Calculated properties

Q: What does DFT-r2SCAN give for MgSe2 (R-3m)?
A: The cell parameter a is 4.168 angstrom and the unit cell dimension c is 14.78 angstrom.

Task: estimate the DFT-PBEsol result for the (001) surface of NbGe (P213) (10.2 Å film).
Answer: work function φ 4.14 eV